Q: What does r2SCAN+rVV10 give for the (010) face of orthorhombic NbNiTe$_{5}$ (Cmcm, orthorhombic) (outermost layer Te, subsurface 4 Te)?
A: The Te surface-atom displacement along the outward normal, referenced to the slab center is -0.01 Å.

Q: What does r2SCAN+rVV10 with HSE06 band edges give for substitutional germanium on the arsenic site in stibioclaudetite (SbAsO$_{3}$) (P2$_{1}$/c, monoclinic) (remark: further charges may be stable)?
A: The (-/+) level relative to the valence band maximum is 1.80 eV and the (-/+) level's depth below the conduction band minimum is 2.69 eV.

Q: What does DFT (r2SCAN) give for monoclinic Ba$_{6}$Ag$_{3}$Au (P2$_{1}$/m, monoclinic)?
A: The average volume per atom is 43 Å³ per atom.

Task: estimate the DFT (r2SCAN) result for the (010) face of monoclinic Pb$_{2}$ZrTiO$_{6}$ (Cm, monoclinic) (outermost layer a half-occupied layer of O, subsurface Pb$_{2}$ZrTiO$_{2}$).
Answer: surface energy 1.1 J m⁻²

Q: What does r2SCAN+rVV10 give for the (10$\bar{1}$4) face of rhombohedral Sn$_{4}$As$_{3}$ (R$\bar{3}$m, rhombohedral) (outermost layer Sn, subsurface As)?
A: The work function Φ is 4.3 eV.

Q: What does hybrid DFT (HSE06) give for Li on Cd's site in CdSiSb2 (I-42d)?
A: The (-/0) level relative to the valence band maximum is 0.01 eV and the (-/0) level's depth below the conduction band minimum is 0.93 eV.

Q: What does r2SCAN+U give for the (010) face of monoclinic MnCrF$_{4}$ (P2$_{1}$/c, monoclinic) (outermost layer F, subsurface F and MnCr)?
A: The surface energy is 0.7 J m⁻².

Q: What does hybrid DFT (HSE06) give for substitutional fluorine on the oxygen site in monoclinic PdSe$_{2}$O$_{5}$ (C2/c, monoclinic) (at (0.13, 0.23, 0.13), Wyckoff 8f)?
A: The (0/+) level relative to the valence band maximum is 1.75 eV, the (0/+) level's depth below the conduction band minimum is 1.10 eV, the (-/0) level relative to the valence band maximum is 2.24 eV and the (-/0) level's depth below the conduction band minimum is 0.62 eV.

Task: estimate the DFT (r2SCAN) result for the (112) surface of TiGeO4 (I-4m2) (ending in 2 O over TiGe).
Answer: E − E$_{VBM}$ of occupied surface states 0.13 eV and tensile surface stress τ averaged over in-plane directions -3.6 N/m

Q: What does r2SCAN+rVV10 give for trigonal Zr$_{3}$TeCl$_{7}$ (P3m1, trigonal)?
A: The enthalpy of formation is -2.0 eV atom⁻¹.

Task: estimate the hybrid DFT (HSE06) result for the (111) face of cubic ScRhZn$_{4}$ (F$\bar{4}$3m, cubic) (outermost layer Sc, subsurface Zn, from the bulk band edges).
Answer: electron affinity 2.8 eV

Task: estimate the r2SCAN with HSE06 band edges result for an oxygen-site vacancy in monoclinic AgMoO$_{2}$(PO$_{4}$) (P2$_{1}$/c, monoclinic) (4e (0.04, 0.16, 0.76), under optimal growth conditions for forming this defect).
Answer: energy of formation for net charge +2 with the electron chemical potential at the VBM -2.21 eV and energy of formation for net charge +1 with the electron chemical potential at the VBM -0.42 eV

Task: estimate the DFT (r2SCAN) result for the (001) face of tetragonal BaAl$_{2}$Si$_{2}$ (I4/mmm, tetragonal) (outermost layer a half-occupied layer of Ba, subsurface Si).
Answer: tensile surface stress τ averaged over in-plane directions 0.3 N/m

Task: estimate the r2SCAN+rVV10 result for the (110) surface of In2TeSe4 (I4/m) (ending in half a plane of Te over Se, from the bulk band edges).
Answer: ionization potential 5.7 eV

Q: What does r2SCAN+rVV10 with HSE06 band edges give for gallium on the lanthanum site in orthorhombic La$_{2}$CuGaSe$_{5}$ (Cmc2$_{1}$, orthorhombic) (on the 4a site, fractional coordinates 0, 0.12, 0) (remark: further charges may be stable)?
A: The (-/0) level relative to the valence band maximum is 1.07 eV, the (-/0) level's depth below the conduction band minimum is 0.33 eV, the (2-/-) level relative to the valence band maximum is 1.31 eV and the (2-/-) level's depth below the conduction band minimum is 0.09 eV.

Q: What does DFT (r2SCAN) give for the (100) face of monoclinic Hf$_{2}$Ti$_{2}$N$_{3}$ (C2/m, monoclinic) (outermost layer N, subsurface Hf)?
A: The work function Φ is 5.1 eV.